First-principles data

We ran HSE on a calcium-on-scandium substitution in ordered Sc0.125Al0.875N (space group No. 8) (alloy with an ordered atomic arrangement) (remark: a lower state may be missing; not checked against measurements) and found that its E_ZPL (electron capture, initial charge 0) is 4.02 eV, its reorganization energy for electron capture by the q = 0 defect is 0.83 eV, its mean phonon energy of the q → q − 1 electron-capture transition with q = 0 is 73 meV, its lower-bound estimate of the Huang–Rhys parameter S for electron trapping in charge state 0 is 11.3, its classical nonradiative multiphonon (NMP) barrier for electron capture in charge state 0 is 3.07 eV and its photoluminescence peak energy for radiative recombination of a conduction-band electron with the defect in charge state 0 is 3.19 eV.
We ran HSE06 on r²SCAN+rVV10 geometries on polar o-HfO2 with 12.5% of the cations replaced by Ti ((111) film, 0% biaxial strain, Hf28Ti4O64 SQS cell, homogeneous polarization switching via the tetragonal phase) (remark: not checked against measurements; the tetragonal structure is distorted) and found that its ΔEsw (switching barrier) is 50.4 meV per formula unit.
We ran optB86b-vdW on r²SCAN geometries on silver diffusion via vacancies in ZrB2 (zirconium diboride) (space group No. 191) (occupying the Zr lattice site, associated with a missing Zr atom) (remark: not checked against measurements; activation energies built on it missed their lab check) and found that its migration energy in the (001) plane is 4.67 eV, its upper bound on the 3D migration barrier is 8.30 eV and its highest saddle-point energy for solute jumps, relative to the most stable solute–vacancy pair is 0.72 eV.
We ran r²SCAN+rVV10 on an O vacancy near the interface of amorphous Hf0.5Zr0.5O2 on amorphous SiO2 (0.3 Å into the amorphous Hf0.5Zr0.5O2 from interface 1, total charge 0, reaction: the O vacancy + H2 → 2 H on its cations) (remark: one path at one site in one model; the H2 is bound to the site; not checked against measurements) and found that its transition-state energy relative to the isolated neutral site and gas-phase H2 is 0.43 eV and its ΔEFS vs. neutral site + H2(g) is -0.82 eV.
We ran r²SCAN on the complex formed by a lithium-on-aluminum substitution and an yttrium-on-aluminum substitution in AlN (aluminum nitride) (minimum-energy configuration at every charge state) (remark: not checked against measurements) and found that its relaxation volume (charge state -2, electron reservoir at the VBM) is 15.8 Å³, its charge-state -2 relaxation volume, Fermi level pinned to the conduction band edge is 2.3 Å³, its strain derivative of the defect formation energy, dE_f/dε, for biaxial tension in the (001) plane, q = -2, EF at the VBM is -659 meV/%, its lowest slope of formation energy vs. tensile strain among defect orientations, uniaxial stress along [100], charge -2, Fermi level at the valence band maximum is -244 meV/% and its maximum strain derivative of the defect formation energy over orientations, uniaxial tension along [100], charge state -2, Fermi level at the VBM is -231 meV/%.
When an O atom (neighbours Ga at 1.88 Å (which has 4 O), Zn at 1.94 Å (4 O), In at 2.13 Å (5 O), In at 2.39 Å (6 O)) in amorphous InGaZnO_x (In/Ga/Zn molar ratio 3/1/2) (pristine, quenched model 5, 1 eV broadening, energies calibrated against the measured ZnO peak) is calculated with r²SCAN with a full core hole (remark: not checked against measurements; a learned potential made the glass), the absolute height of the 1st of 2 peaks in the oxygen K-edge absorption spectrum is 1.16 Mb and the σ_peak (O K-edge, 2nd of 2 peaks) is 0.84 Mb.
We ran PBEsol on rescaled r²SCAN geometries on interstitial N paired with Ti substituting for Ru in Ru (ruthenium) (space group No. 194) (96 atoms in the defect-free supercell) (remark: not checked against measurements; only an order of magnitude, with no vibrational entropy) and found that its log10 of the equilibrium association constant K = [XY]/([X][Y]) in dilute solution at 100 °C (pair and free-solute concentrations per host atom) is 13.3 and its log10 of the equilibrium association constant K = [XY]/([X][Y]) in dilute solution at 400 °C (pair and free-solute concentrations per host atom) is 7.7.
We ran r²SCAN + T-matrix and Boltzmann transport on an iridium-on-silicon substitution in zinc blende Ge0.5Si0.5 (ordered model, q = +1, n_def = 1×10²⁰ cm⁻³, without phonon-carrier scattering) (remark: this method missed its lab check on dopants that give free carriers; the real, disordered material conducts heat much less well) and found that its phonon thermal conductivity at room temperature with the defect's mass mismatch but unchanged force constants is 41.6 W m-1 K-1 and its κ_lat at room temperature with the defect modeled as a pure force-constant perturbation is 93.2 W m-1 K-1.
We ran r²SCAN on HSE06 geometries on the complex formed by a lanthanum-on-hafnium substitution and a magnesium-on-hafnium substitution in o-hafnia (space group No. 29) (charge 0, spin 1/2, about C1 symmetry, nucleus: O with 3 Hf at 2.05 to 2.24 Å, 2.48 Å from the atom with the most spin) (remark: the electron may be partly the host's own) and found that its ¹⁷O quadrupolar coupling constant CQ is 2.09 MHz and its N↑ − N↓ in the atom's Voronoi cell is 0.139 electrons.
When the Langmuir–Hinshelwood step Co(tmeda)Cl2* + Zn* → Co(tmeda)Cl* + ZnCl* on Co(0001) (tmeda: tetramethylethylenediamine) is calculated with RPBE//rev-vdW-DF2 (remark: this method puts whole depositions too far uphill; a bond is so stretched that an adsorbate may be little more than its pieces; a pose with a barely broken bond is lower), the ΔrE for separately adsorbed species is -0.19 eV.
We ran optB86b-vdW on a bilayer of GaSe-type Ga2SeTe (Se-Ga-Ga-Te from the bottom) in AbbA CaaC stacking (sites lettered from the bottom, anions in capitals) (remark: not checked against measurements) and found that its energy of the valence band top measured from the vacuum level above is -4.913 eV and its E_CBM w.r.t. the vacuum above the top surface is -4.068 eV.
When Mg on Si's site next to Mg on Si's site in 4H-SiC (space group P63mc) (4H polytype, charge +1, spin 5/2, on the hexagonal site of Si and the quasi-cubic site of Si, about Cs symmetry, nucleus: C with 3 Si at 1.84 to 1.86 Å and 1 Mg at 2.11 Å, 3.46 Å from the atom with the most spin, mean of 2 alike) is calculated with DD-PBE0 on HSE06 geometries, the isotropic HFCC for ¹³C is 6.39 MHz, the ¹³C anisotropic hyperfine parameter b (A∥ = a + 2b) is 8.09 MHz and the N↑ − N↓ in the atom's Voronoi cell is 0.432 electrons.